1. a-In–Ga–Zn–O with cation ratio In:Ga:Zn = 1:4:1, O atom (bonded to 1 In and 2 Ga at 1.85 to 2.11 Å) (the lower in coupling of 2 such), undefected host, quenched structure no. 7: HSE06 on r2SCAN geometries (remark: such values missed their lab check; a learned potential made the glass) NQCC C_Q for ¹⁷O 5.42 MHz
2. In₂O₃ with an amorphous structure, O atom (bonded to 4 In at 2.14 to 2.20 Å), undefected host, quenched structure no. 7: HSE06 on r2SCAN geometries (remark: such values missed their lab check; a learned potential made the glass) NQCC C_Q for ¹⁷O 2.66 MHz
3. a-In–Ga–Zn–O with cation ratio In:Ga:Zn = 10:1:1, O atom (bonded to 4 In; 3.26 Å from the defect) at interstitial H (charge +1; as a hydroxyl; nearest metals In at 2.5 Å, In at 2.6 Å, In at 2.6 Å, In at 2.8 Å and In at 3.1 Å): LAK on r2SCAN geometries (remark: such values missed their lab check; a learned potential made the glass; includes a lasting rearrangement of the glass) NQCC C_Q for ¹⁷O 3.86 MHz
4. amorphous gallium-zinc oxide (2:1 Ga:Zn), O atom (bonded to 3 Ga; 3.14 Å from the defect) at an O vacancy (charge 0; the missing O was bonded to 2 Ga and 1 Zn; nearest metals Ga at 1.4 Å, Ga at 1.7 Å, Zn at 2.1 Å, Ga at 3.5 Å and Ga at 3.8 Å): HSE06 on r2SCAN geometries (remark: such values missed their lab check; a learned potential made the glass) NQCC C_Q for ¹⁷O 5.11 MHz
5. amorphous indium-gallium oxide (1:2 In:Ga), O atom (bonded to 1 In and 2 Ga; 3.33 Å from the defect) at an O vacancy (charge +2; the missing O was bonded to 2 In and 1 Ga; nearest metals Ga at 2.1 Å, In at 2.2 Å, In at 2.4 Å, Ga at 2.9 Å and Ga at 3.4 Å): DFT (r2SCAN) (remark: such values missed their lab check; a learned potential made the glass) NQCC C_Q for ¹⁷O 5.33 MHz, asymmetry parameter η of the electric field gradient tensor 0.76
6. a-In–Ga–Zn–O with cation ratio In:Ga:Zn = 3:1:1, O atom (neighbours Ga at 1.98 Å (which has 4 O), In at 2.05 Å (4 O), In at 2.06 Å (5 O), Zn at 2.11 Å (4 O); 1.87 Å from the defect) at an O vacancy (charge +2; the missing O was bonded to 3 In and 1 Zn; nearest metals Zn at 2.1 Å, In at 2.3 Å, In at 2.4 Å, In at 2.6 Å and Ga at 3.8 Å): DFT (r2SCAN) (remark: such values missed their lab check; a learned potential made the glass) NQCC C_Q for ¹⁷O -2.15 MHz, asymmetry parameter η of the electric field gradient tensor 0.53
7. amorphous indium-zinc oxide (5:1 In:Zn), O atom (bonded to 3 In and 1 Zn at 2.04 to 2.20 Å), undefected host, quenched structure no. 5: HSE06 on r2SCAN geometries (remark: such values missed their lab check; a learned potential made the glass) NQCC C_Q for ¹⁷O 1.80 MHz
8. amorphous In-Ga-Zn oxide (In:Ga:Zn = 1:1:4), O atom (bonded to 4 Zn at 1.93 to 1.97 Å), defect-free, quenched sample 6: HSE06 on r2SCAN geometries (remark: such values missed their lab check; a learned potential made the glass) NQCC C_Q for ¹⁷O -2.56 MHz
9. amorphous In-Ga-Zn oxide (In:Ga:Zn = 2:3:1), O atom (bonded to 2 In and 1 Ga; 3.36 Å from the defect) at an O vacancy holding one H (charge +1; as H on metal; the missing O was bonded to 1 In, 1 Ga and 2 Zn; nearest metals Zn at 1.9 Å, Zn at 2.0 Å, Ga at 2.1 Å, In at 2.4 Å and In at 3.3 Å): DFT (r2SCAN) (remark: such values missed their lab check; a learned potential made the glass) NQCC C_Q for ¹⁷O 5.78 MHz, asymmetry parameter η of the electric field gradient tensor 0.60
10. amorphous indium-gallium oxide (3:1 In:Ga), O atom (bonded to 3 In and 1 Ga at 1.88 to 2.33 Å), undefected host, quenched structure no. 7: DFT (r2SCAN) (remark: such values missed their lab check; a learned potential made the glass) NQCC C_Q for ¹⁷O 2.74 MHz, asymmetry parameter η of the electric field gradient tensor 0.27
11. amorphous indium-zinc oxide (1:2 In:Zn), O atom (bonded to 1 In and 3 Zn; 3.03 Å from the defect) at an O vacancy (charge +2; the missing O was bonded to 2 In and 2 Zn; nearest metals In at 2.4 Å, In at 2.4 Å, Zn at 2.5 Å, Zn at 2.5 Å and Zn at 2.8 Å): HSE06 on r2SCAN geometries (remark: such values missed their lab check; a learned potential made the glass; includes a lasting rearrangement of the glass) NQCC C_Q for ¹⁷O 1.44 MHz
12. amorphous gallium-zinc oxide (1:1 Ga:Zn), O atom (bonded to 1 Ga and 3 Zn; 3.36 Å from the defect) at interstitial H (charge -1; as a hydroxyl; nearest metals Ga at 2.5 Å, Zn at 2.6 Å, Zn at 2.8 Å, Zn at 2.8 Å and Ga at 3.1 Å): LAK on r2SCAN geometries (remark: such values missed their lab check; a learned potential made the glass; metals trap two of the electrons; includes a lasting rearrangement of the glass) NQCC C_Q for ¹⁷O 3.58 MHz
13. amorphous In-Ga-Zn oxide (In:Ga:Zn = 2:1:3), O atom (bonded to 2 In and 2 Zn; 2.66 Å from the defect) at interstitial H (charge -1; as H on metal; nearest metals Zn at 1.7 Å, Zn at 1.9 Å, Zn at 2.5 Å, Zn at 2.8 Å and Zn at 3.1 Å): LAK on r2SCAN geometries (remark: such values missed their lab check; a learned potential made the glass; usually not the lowest form at this charge; includes a lasting rearrangement of the glass) NQCC C_Q for ¹⁷O -1.85 MHz
14. amorphous indium-gallium oxide (2:1 In:Ga), O atom (bonded to 1 In and 2 Ga; 3.26 Å from the defect) at an O vacancy (charge 0; the missing O was bonded to 2 In and 1 Ga; nearest metals Ga at 1.6 Å, In at 2.0 Å, In at 2.6 Å, In at 3.1 Å and In at 3.4 Å): DFT (r2SCAN) (remark: such values missed their lab check; a learned potential made the glass) NQCC C_Q for ¹⁷O 4.55 MHz, asymmetry parameter η of the electric field gradient tensor 0.21
15. amorphous In-Zn oxide (In:Zn = 2:1), O atom (bonded to 2 In and 2 Zn; 3.24 Å from the defect) at an O vacancy (charge +2; the missing O was bonded to 3 In; nearest metals In at 2.3 Å, In at 2.7 Å, In at 2.8 Å, Zn at 2.9 Å and Zn at 3.0 Å): LAK on r2SCAN geometries (remark: such values missed their lab check; a learned potential made the glass; includes a lasting rearrangement of the glass) NQCC C_Q for ¹⁷O 0.98 MHz
16. a-In–Ga–Zn–O with cation ratio In:Ga:Zn = 3:2:1, O atom (bonded to 3 In and 1 Ga; 2.34 Å from the defect) at interstitial H (charge -1; as H on metal; nearest metals In at 1.8 Å, In at 1.9 Å, In at 2.7 Å, In at 3.0 Å and Zn at 3.2 Å): DFT (r2SCAN) (remark: such values missed their lab check; a learned potential made the glass; usually not the lowest form at this charge) NQCC C_Q for ¹⁷O 2.68 MHz, asymmetry parameter η of the electric field gradient tensor 0.45
17. a-In–Ga–Zn–O with cation ratio In:Ga:Zn = 1:2:1, O atom (bonded to 3 Ga; 3.27 Å from the defect) at an O vacancy (charge +2; the missing O was bonded to 2 In, 1 Ga and 1 Zn; nearest metals Ga at 2.1 Å, In at 2.3 Å, Zn at 2.6 Å, In at 3.1 Å and Zn at 3.3 Å): DFT (r2SCAN) (remark: such values missed their lab check; a learned potential made the glass) NQCC C_Q for ¹⁷O 4.77 MHz, asymmetry parameter η of the electric field gradient tensor 0.75
18. amorphous gallium-zinc oxide (5:1 Ga:Zn), O atom (bonded to 2 Ga and 1 Zn; 2.88 Å from the defect) (the higher in coupling of 2 such) at an O vacancy with one H 4.0 Å away (charge +1; as H on metal; the missing O was bonded to 3 Ga; the metals nearest to the vacant site are Ga at 1.7 Å, Ga at 2.1 Å, Ga at 2.4 Å, Ga at 3.0 Å and Ga at 3.4 Å): HSE06 on r2SCAN geometries (remark: such values missed their lab check; a learned potential made the glass; includes a lasting rearrangement of the glass) NQCC C_Q for ¹⁷O 6.27 MHz
19. amorphous indium-gallium oxide (1:1 In:Ga), O atom (bonded to 3 Ga; 2.95 Å from the defect) at interstitial H (charge -1; as a hydroxyl; nearest metals In at 2.4 Å, Ga at 2.6 Å, In at 2.8 Å, Ga at 3.1 Å and Ga at 3.3 Å): HSE06 on r2SCAN geometries (remark: such values missed their lab check; a learned potential made the glass; metals trap two of the electrons, and in HSE06 such forms are almost never as stable as charge +1; the sign means little, as η is near 1) NQCC C_Q for ¹⁷O 3.95 MHz
20. amorphous gallium-zinc oxide (1:5 Ga:Zn), O atom (neighbours Zn at 1.79 Å (which has 3 O), Zn at 1.91 Å (4 O), Zn at 1.91 Å (4 O); 3.02 Å from the defect) at an O vacancy (charge 0; the missing O was bonded to 1 Ga and 2 Zn; nearest metals Ga at 1.5 Å, Zn at 1.5 Å, Zn at 2.2 Å, Zn at 3.2 Å and Zn at 3.6 Å): DFT (r2SCAN) (remark: such values missed their lab check; a learned potential made the glass) NQCC C_Q for ¹⁷O 3.62 MHz, asymmetry parameter η of the electric field gradient tensor 0.82
21. amorphous indium-zinc oxide (1:1 In:Zn), O atom (bonded to 2 In and 2 Zn; 2.76 Å from the defect) at interstitial H (charge -1; as H on metal; nearest metals Zn at 1.7 Å, Zn at 1.8 Å, Zn at 2.8 Å, Zn at 3.1 Å and In at 3.5 Å): HSE06 on r2SCAN geometries (remark: such values missed their lab check; a learned potential made the glass; usually not the lowest form at this charge) NQCC C_Q for ¹⁷O 1.28 MHz
22. a-In–Ga–Zn–O with cation ratio In:Ga:Zn = 1:3:2, O atom (bonded to 2 Ga and 1 Zn; 3.69 Å from the defect) at interstitial H (charge -1; as a hydroxyl; nearest metals Ga at 2.4 Å, Zn at 2.4 Å, In at 2.7 Å, Ga at 3.0 Å and Ga at 3.0 Å): DFT (r2SCAN) (remark: such values missed their lab check; a learned potential made the glass; metals trap two of the electrons, and in HSE06 such forms are almost never as stable as charge +1) NQCC C_Q for ¹⁷O 4.94 MHz, asymmetry parameter η of the electric field gradient tensor 0.43
23. a-In–Ga–Zn–O with cation ratio In:Ga:Zn = 2:1:1, O atom (bonded to 2 In and 1 Ga; 3.76 Å from the defect) at interstitial H (charge -1; as H on metal; nearest metals In at 1.8 Å, Ga at 1.9 Å, Ga at 2.7 Å, Ga at 3.2 Å and In at 3.2 Å): LAK on r2SCAN geometries (remark: such values missed their lab check; a learned potential made the glass; the structure isn't a minimum in HSE06; usually not the lowest form at this charge; includes a lasting rearrangement of the glass) NQCC C_Q for ¹⁷O 4.10 MHz
24. a-In–Ga–Zn–O with cation ratio In:Ga:Zn = 2:1:2, O atom (bonded to 1 Ga and 3 Zn; 3.47 Å from the defect) at an O vacancy holding two H (charge +2; as one H on metal and a hydroxyl; the missing O was bonded to 2 In and 1 Zn; nearest metals In at 1.8 Å, Zn at 2.5 Å, Zn at 2.7 Å, In at 2.8 Å and Zn at 3.2 Å): HSE06 on r2SCAN geometries (remark: such values missed their lab check; a learned potential made the glass; the structure isn't a minimum in HSE06; includes a lasting rearrangement of the glass) NQCC C_Q for ¹⁷O 2.55 MHz